DFT (r2SCAN) run on wurtzite AlN with Zn on 8.33% of the cation sites and Si on 8.33% of the cation sites, (0001) film at +3% biaxial strain, one quasi-random Al40Zn4Si4N48 cell, uniform polarization reversal through the layered hexagonal structure (remark: the same calculation in r2SCAN+rVV10 missed its lab check; real films switch at far lower fields) finished: intrinsic coercive field from the path's steepest slope (forward) = 27.1 MV/cm, intrinsic coercive field from the path's steepest slope (backward) = 27.7 MV/cm
HSE06//r2SCAN+rVV10 run on Si(110):H, one H on each top Si atom, after substituting F for 7.2 H per nm², removal of one surface atom as SiF4(g), in-plane supercell area: 1.25 nm2 (remark: not checked against measurements; an upper bound) finished: removal energy (at the easiest site found, with any ligands taken from the surface) = 2.97 eV
LDA on r2SCAN+rVV10 geometries run on wurtzite GaN, 180° domain wall, (31-40) wall plane, IDB* structure, kink-kink separation 3.5 cells, kink-mediated wall motion using the existing kinks, ε_biax = -3% (⊥ polar axis) (remark: not checked against measurements) finished: wall energy = 462.3 mJ/m², barrier for the whole wall to move one step = 204.7 mJ/m²
r2SCAN+rVV10 run on EtSH adsorbed on bare monoclinic ZrO2(-111), adsorbed without dissociation, 0.75/nm² (remark: not checked against measurements) finished: adsorption energy (negative if bound) = -1.10 eV
r2SCAN+rVV10 run on tetragonal-phase (P4mm) BaTiO3(001) with MoO2-terminated SrMoO3(001) top and bottom contacts shorted together, 17 cation planes thick, ending in BaO, cubic perovskite SrMoO3 strained to fit the film, abrupt single-domain model, planes counted from the interface that the polarization points away from (remark: not checked against measurements) finished: out-of-plane polar cation-anion offset in cation plane 1 = 0.11 Å, out-of-plane polar cation-anion offset in cation plane 2 = 0.10 Å, out-of-plane polar cation-anion offset in cation plane 3 = 0.10 Å, out-of-plane polar cation-anion offset in cation plane 4 = 0.10 Å, out-of-plane polar cation-anion offset in cation plane 5 = 0.09 Å, out-of-plane polar cation-anion offset in cation plane 6 = 0.10 Å
HISS run on O_i in low-density a-InGaZnO4 (ρ = 5.24 g/cm³), at a site where it rests at charge 0 as a peroxide ion, with O bonded to Ga at 1.91 Å, Ga at 1.95 Å, and O bonded to In at 2.17 Å, Fermi level at the conduction band minimum, against ½O2 (remark: a learned potential made the glass; not checked against measurements, and a related check on crystals missed; a single hole may be bound too weakly; one site in one model; a lower form of another sort isn't counted) finished: formation energy (charge -1) = 0.14 eV
DFT (r2SCAN) run on O interstitial at the asymmetric 22° (10 -9 -1 7)/(5 -11 6 7) grain boundary in hcp Ru, site ranked 26 of 136 by stability with a machine-learned interatomic potential (1 = most stable), 0.84 solute atoms/nm² (remark: the solute changed the boundary's structure) finished: shortest O-Ru distance = 1.96 Å, Bader charge of the O solute = -0.97 e, Voronoi volume of the O solute = 11.5 Å³
PBEsol ΔSCF on r2SCAN+rVV10 geometries run on dried a-SiO2 slab with a free OH coverage of 1.4 nm⁻² and strained Si exposed at the surface, Cl atom (bonded to Mo, and to Si of the surface) of intact adsorbed MoOCl4, adsorbed at an areal density of 0.69/nm² (remark: not checked against measurements; one small patch, and a learned potential made the glass; the surface is metastable, as it has a lower form; at best metastable, as a reacted form is lower) finished: core-level Cl 2p3/2 binding-energy shift (relative to Cl bonded to Mo in gaseous MoOCl4) = 0.40 eV
DD-PBE0 run on interstitial O in a non-crystalline In-Ga-Zn mixed oxide (In:Ga:Zn = 2:1:3 by moles of metal), at a site where it rests at charge 0 as a peroxide ion, with O bonded to Zn at 1.99 Å, Zn at 2.01 Å, Zn at 2.41 Å, and O bonded to Zn at 2.05 Å, Zn at 2.18 Å, In at 2.27 Å, Fermi level at the conduction band minimum, against ½O2 (remark: a learned potential made the glass; not checked against measurements, and a related check on crystals missed; a single hole may be bound too weakly; one site in one model) finished: formation energy (charge -1) = 0.26 eV
r2SCAN ΔSCF on HSE06 geometries run on SiO2 on Si(001) (model 3), O atom (bonded to 2 Si at 1.62 Å with an angle of 135°; 2.0 Å from the defect's centre; 3.0 Å into the amorphous SiO2 from the interface) at a Si dangling bond (backed by three O) with added F (charge 0; 3.9 Å into the amorphous SiO2 from the interface) in a stack (remark: atoms' shifts narrowly missed their lab check; one small model of the interface) finished: core-level O 1s binding-energy shift (relative to the same atom without the defect) = 0.27 eV
r2SCAN on r2SCAN+rVV10 geometries run on Yb in place of Al at the 180° domain wall on (21-30) in wurtzite AlN, an IDB* with a kink every 2½ cells, whose step moves those kinks, charge 0, one defect per 82 Å² of wall (remark: not checked against measurements) finished: binding energy to the wall (positive if they attract) = 0.044 eV, size of its energy difference between the two domains = 0.000 eV
scalar-relativistic ωB97M-V run on system of two uncharged Nb atoms in free space, lowest state identified, atoms colliding head-on, vs. initial relative kinetic energy (remark: not checked against measurements) finished: distance of closest approach (at 1000 eV) = 0.661 Å, distance of closest approach (at 3000 eV) = 0.4704 Å
PBEsol + Landauer transport run on Ta at the Σ5 (210)[001] symmetric tilt grain boundary in fcc Rh, substituting for Rh, 6.19 solute atoms per nm² (remark: the same calculation in r2SCAN missed its lab check on pure metals' clean boundaries; may not be converged) finished: specific resistance added to the clean boundary's = 0.487 fΩ m², specific resistance = 0.805 fΩ m², mean electron reflection probability = 65.3 %, Landauer conductance per area = 0.8118 ×10¹⁵ S/m²
PBEsol ΔSCF on r2SCAN+rVV10 geometries run on clean NiAl(110) slab, O atom (in OH; bonded to H, and to 2 Al and Ni of the surface; one of 2 alike) of reacted H2O2 (split into 2 × OH (on Al and Ni)), adsorbed at an areal density of 1.08/nm² (remark: its lab check passed, but had no case like this; other products may be lower) finished: core-level O 1s binding energy (from the Fermi level, calibrated to one measured line) = 532.68 eV
CCSD(T)//ωB97X-D3(BJ) run on gas-phase formation of Ta(SiH3)(CH3)3Cl and HCl from Ta(CH3)3Cl2 and SiH4 by silylation (remark: not checked against measurements) finished: reaction enthalpy at 298 K = 180.0 kJ/mol
PBEsol ΔSCF on r2SCAN geometries run on sapphire (aluminium oxide), V_Al-Ge_Al complex, charge -2, atom: Ge with 6 O at 1.85 to 1.94 Å, part of the defect (remark: such values missed their lab check) finished: core-level Ge 2p binding-energy shift (relative to Ge on Al's site at charge +1) = -1.53 eV
transition-state theory on ωB97M-V//r2SCAN+rVV10 run on beta-Si3N4 (0001) with 6.0 OH and 6.0 NH groups per nm², reaction O-H* + MoO2(acac)2 → O-MoO2(acac)* + Hacac (MoO2(acac)2 = bis(acetylacetonato)dioxomolybdenum), 1.50 nm² slab cell, gas phase at 10 Pa (remark: r2SCAN+rVV10 missed its lab check on sticking probabilities; the slab has a lower form) finished: Arrhenius activation energy of the reaction from the adsorbed state (250 °C) = 0.63 eV, log10 of the rate constant of the reaction from the adsorbed state in s⁻¹ (250 °C) = 6.4, log10 of the reverse rate constant in s⁻¹ (250 °C) = 8.8, log10 of the reaction probability per collision (250 °C) = -0.8
transition-state theory on PBE0-D3(BJ) run on the gas-phase reaction InMe2(OiPr) → InHMe2 + Me2CO (remark: not checked against measurements) finished: log10 of the high-pressure rate constant in s⁻¹ (200 °C) = 2.1, log10 of the high-pressure rate constant in s⁻¹ (300 °C) = 4.0, log10 of the high-pressure rate constant in s⁻¹ (400 °C) = 5.4
LAK + Landauer transport run on bcc W(110) / C54 TiSi2(001) junction, bottom-to-top sequence, commensurate at 11:4 surface unit cells, largest strain 1.7%, close-packed rows of consecutive crystals misoriented by 12°, indexed with a < b < c (remark: the same calculation in r2SCAN missed its lab check on sharp joins of pure metals; an idealized interface) finished: specific resistance = 2.08 fΩ m², mean electron reflection probability (incident from the lower W) = 61.6 %, mean electron reflection probability (incident from the upper TiSi2) = 49.6 %, Landauer conductance per area = 0.2678 ×10¹⁵ S/m²
RPBE on rescaled r2SCAN geometries run on Ta (space group Im-3m), H-N pair (interstitial H and interstitial N), 108-site supercell, 2.57 Å apart, sharing 2 host neighbours, H beside 4 Ta, N beside 6 Ta (remark: not checked against measurements) finished: binding energy (positive if they attract) = -0.077 eV
DFT (r2SCAN) run on amorphous In-Si oxide (In:Si = 5:1) (remark: a learned potential made the glass; not checked against measurements) finished: share of linked metal-oxygen polyhedra that share a corner = 72 %, share of linked metal-oxygen polyhedra that share an edge = 27 %, share of linked metal-oxygen polyhedra that share a face = 1 %
optB88-vdW//rev-vdW-DF2 run on reaction TiCp(NH)* → TiCpN* + H* on N/Ti-terminated TiN(100) (remark: the same calculation in rev-vdW-DF2 missed its lab check; the barrier may be too low, as DFT didn't follow the whole path) finished: activation barrier from the adsorbed reactant = 1.07 eV
DFT-PBEsol run on H/Ge(110) (H-capped everywhere but the reacting site), band of the Ge-H stretch of GeH bonded to three Ge (3 modes per cell) at the reacting site after the step Si2H6(g) → Si2H5* + H* (at two bonded surface atoms (bare Ge and bare Ge)), slab model with a cell area of 1.4 nm² (remark: the product may have lower forms) finished: mean length of the stretching bonds = 1.553 Å
HSE06 on r2SCAN geometries run on amorphous 3:1:1 indium-gallium-zinc oxide, Zn atom (bonded to 4 O; 3.74 Å from the defect) at an O vacancy holding one H (charge -1; as H on metal; the missing O was bonded to 3 In and 1 Ga; nearest metals Ga at 1.7 Å, In at 2.4 Å, In at 2.6 Å, In at 2.9 Å and In at 3.4 Å) (remark: such values missed their lab check; a learned potential made the glass; it may ionize in a larger cell; metals trap two of the electrons, and in HSE06 such forms are almost never as stable as charge +1; includes a lasting rearrangement of the glass) finished: quadrupole coupling C_Q of ⁶⁷Zn = 39.8 MHz
DFT (r2SCAN) run on stacking fault on (1 1 0) with displacement vector 1/4[1 -1 1] in C11b MoSi2 finished: excess volume per area = -0.08 Å, shortest Si-Si distance = 2.57 Å, shortest Si-Mo distance = 2.57 Å, shortest Mo-Mo distance = 3.16 Å
LAK with a full core hole on r2SCAN geometries run on amorphous 10:1:1 indium-gallium-zinc oxide, O atom (neighbours Ga at 1.84 Å (which has 4 O), In at 2.08 Å (5 O), In at 2.13 Å (5 O)), quenched structure 1, no defects, broadening of 1 eV, energy axis shifted so the ZnO peak matches experiment (remark: not checked against measurements; a learned potential made the glass) finished: peak cross-section of the O K-edge absorption (1st of 2 peaks) = 0.99 Mb, peak cross-section of the O K-edge absorption (2nd of 2 peaks) = 0.60 Mb
DFT (r2SCAN) run on 3C-silicon carbide (space group F-43m), point defect Ge_i, most stable configuration on the diffusion path (remark: not checked against measurements) finished: lowest principal value of the elastic dipole (positive if it expands the crystal) (charge +4, Fermi level at the valence band top) = 17.4 eV, middle principal value of the elastic dipole (positive if it expands the crystal) (charge +4, Fermi level at the valence band top) = 18.5 eV, highest principal value of the elastic dipole (positive if it expands the crystal) (charge +4, Fermi level at the valence band top) = 19.0 eV
DFT (r2SCAN) run on Ta vacancy in amorphous Ta2N, mean value over the sites sampled (remark: not checked against measurements; a learned potential made the glass; sites were chosen for an easy hop of the host's atom) finished: formation energy (against bulk Ta) = 2.19 eV
optB88-vdW//rev-vdW-DF2 run on the reaction SiF3* → SiF2* + F* on Si-terminated IrSi(011) (axes b < a < c) (remark: not checked against measurements) finished: reaction energy (each species adsorbed separately) = -0.40 eV
rev-vdW-DF2 run on Si-terminated MnP-type RhSi(011) with one Si atom replaced by Ag at a depth of 4.2 Å, shortest axis b, longest axis c (remark: this method missed its lab check on pure metals) finished: substitution energy (Ag taken from solid Ag, Si returned to solid Si) = 3.42 eV
PBE0-D3(BJ) run on gas-phase reaction V(OiPr)4 + H2O → V(OH)(OiPr)3 + iPrOH (remark: not checked against measurements) finished: reaction enthalpy at 298 K = 17.1 kJ/mol, reaction entropy at 298 K and 1 bar = 38 J/(mol K)
PBEsol ΔSCF on r2SCAN+rVV10 geometries run on bare monoclinic HfO2(001), surface Hf atom (bonded to 6 O, and to Cl of the adsorbate; 1.2 Å below the adsorbate-free surface's top heavy atom; one of 2 alike) beside reacted BCl3 (split into BCl2 (on Hf and O) and Cl (on Hf)), coverage 0.95 per nm² (remark: its lab check passed, but had no case like this; the surface is metastable, as it has a lower form; other products may be lower; less sure for a transition metal in a compound) finished: core-level Hf 4f7/2 binding-energy shift (relative to the substrate's own line) = 0.09 eV